{"compound": "Au2CoSr2O6", "space_group": "I4/mmm", "method": "PBE+U", "net magnetic moment μ [μB per atom]": 0.00}
{"compound": "PdNi", "space_group": "P-6m2", "method": "DFT-PBE", "atomic volume [A^3/atom]": 13.4}
{"compound": "ReTiS2Te2", "space_group": "P-6m2", "method": "DFT (LDA)", "DOS within ~0.2 eV of EF [states/eV per atom]": 0.845, "electron spin polarization in an energy window around EF [%]": 3.01, "maximum local spin moment [Bohr magnetons]": 0.067}
{"compound": "In2SeS", "space_group": "P-6m2", "method": "PBE+D3(BJ)", "ρ [g cm⁻³]": 5.106, "average distance from each atom to its closest neighbor [Å]": 2.598, "lattice parameter along the a axis [Å]": 3.957, "c-axis length [Å]": 16.34, "mean distance between the indium site and the 4 closest atoms [Å]": 2.647}
{"compound": "VAsO5", "space_group": "Pmn2_1", "system": "biaxially strained by -2.25% in the (001) plane", "method": "r2SCAN+rVV10", "theoretical E_gap [eV]": 1.92}
{"compound": "Al2Ga2Sb3As", "space_group": "Fmm2", "method": "DFT-PBEsol", "remark": "doubtful: the gap is so narrow that the bands may be inverted", "electron band mass [m0]": 0.11}
{"compound": "MnVN2", "space_group": "R-3m", "method": "DFT-r2SCAN", "theoretical E_gap [eV]": 0.00}
{"compound": "Nb3Ta3AsP5", "space_group": "Cm", "system": "-3.6% axial strain in the [001] direction", "method": "DFT-PBEsol", "atomic volume [A^3/atom]": 15.6}
{"compound": "Al4TeSe2S", "system": "sheet", "method": "PBE+D4", "remark": "doubtful", "E_vac − E_VBM [eV]": 5.33}
{"compound": "Co4Mn3Lu2", "space_group": "R-3m", "method": "DFT-PBE", "maximum local spin moment [Bohr magnetons]": 1.460}
{"compound": "MnGaAgO4", "space_group": "Cmcm", "method": "PBE+U", "atomic volume [A^3/atom]": 12.2}
{"compound": "InAl5N4As2", "space_group": "Cm", "system": "-2.4% axial strain in the [001] direction", "method": "DFT-PBEsol", "maximum distance from In to its first-shell neighbors [Å]": 2.175, "average strain perpendicular to the loading direction [%]": 0.949}
{"compound": "CdHgZn2Se4", "space_group": "P3m1", "method": "DFT-r2SCAN", "electron band mass [m0]": 0.08}
{"compound": "Ag3LiCl4", "space_group": "C2/m", "system": "biaxially strained by -1.5% in the (001) plane", "method": "DFT-PBE", "remark": "doubtful", "hole conductivity effective mass (directional harmonic mean) [m0]": 0.907}
{"compound": "inverse spinel Ga2MgO4", "space_group": "Imma", "method": "vdW-DF", "theoretical E_gap [eV]": 2.18}
{"compound": "cubic Laves phase CuBe2", "method": "DFT-PBE", "atomic volume [A^3/atom]": 9.0}
{"compound": "27R-SiC", "space_group": "R3m", "method": "DFT-PBEsol", "lattice parameter along the a axis [Å]": 3.078, "c-axis length [Å]": 68.00, "ρ [g cm⁻³]": 3.221, "average distance from each atom to its closest neighbor [Å]": 1.885, "shortest C nearest-neighbour distance [Å]": 1.884, "maximum distance from C to its first-shell neighbors [Å]": 1.894, "measured": "a = 3.08, c = 68 Å (27R), density = 3.21 g/cm³ (27R)"}
{"compound": "Hg2SSe", "space_group": "P-4m2", "method": "DFT-PBE", "lowest zone-center optical phonon frequency (negative if imaginary) [cm⁻¹]": 17.43}
{"compound": "HgMnTe2", "space_group": "R3m", "method": "DFT-PBEsol", "remark": "not the ground state", "lattice parameter along the a axis [Å]": 4.529, "c-axis length [Å]": 21.76, "ρ [g cm⁻³]": 6.583, "average distance from each atom to its closest neighbor [Å]": 2.717}
{"compound": "RhBi", "space_group": "P63/mmc", "system": "on the lattice of PtBi", "method": "DFT (LDA)", "DOS within ~0.2 eV of EF [states/eV per atom]": 0.772, "⟨vF⟩ [10⁵ m/s]": 5.829}
{"compound": "Pt2SSe3", "space_group": "Pm", "method": "optB88-vdW", "remark": "doubtful: it relaxed to a cell whose proportions differ from the given one's by over 8%", "atomic volume [A^3/atom]": 21.3}
{"compound": "InScSTe2", "system": "sheet, -1% biaxial strain in its plane", "method": "DFT-PBEsol", "E_strain [meV per atom]": 2.211, "mean in-plane stress (σxx + σyy)/2 (negative in compression) [N/m]": -1.119}
{"compound": "Al2CuAg", "space_group": "P-6m2", "system": "biaxially strained by +1% in the (10-10) plane", "method": "DFT (LDA)", "DOS within ~0.2 eV of EF [states/eV per atom]": 0.253}
{"compound": "TaMo2Si6", "space_group": "C222", "method": "PET-OMat-S (machine-learned potential)", "bulk modulus B [GPa]": 194}
{"compound": "RuSnSr2O6", "space_group": "C2/m", "method": "DFT-PBEsol", "atomic volume [A^3/atom]": 12.6}
{"compound": "WSSe", "space_group": "P-6m2", "method": "optB88-vdW", "atomic volume [A^3/atom]": 19.9}
{"compound": "Ru3VHf2Si3", "space_group": "Amm2", "method": "DFT-PBEsol", "enthalpy of formation [eV per atom]": -0.81}
{"compound": "Al2PBi", "space_group": "R3m", "method": "DFT-PBE", "atomic volume [A^3/atom]": 26.9}
{"compound": "SnSi3CGe3", "space_group": "Amm2", "method": "SCAN", "DOS within ~0.2 eV of EF [states/eV per atom]": 0.226}
{"compound": "CrHf2N3", "space_group": "I4/mmm", "method": "PET-OMat-S (machine-learned potential)", "polycrystalline shear modulus in the Voigt-Reuss-Hill approximation [GPa]": 130.6, "Young's modulus E in the Hill approximation [GPa]": 331.0, "single-crystal elastic constant C11 [GPa]": 441.1, "single-crystal elastic constant C12 [GPa]": 160.7, "single-crystal elastic constant C13 [GPa]": 132.3, "single-crystal elastic constant C33 [GPa]": 409.7}
{"compound": "Al7YN8", "space_group": "Cmmm", "method": "DFT (LDA)", "theoretical minimum direct band gap [eV]": 3.169}
{"compound": "2H-WSe2", "space_group": "P63/mmc", "system": "-2.4% biaxial strain in the (0001) plane", "method": "GFN1-xTB (tight binding)", "theoretical E_gap [eV]": 1.26, "measured": "unstrained WSe2 (layer-type, P63/mmc): band gap = 1.2 eV"}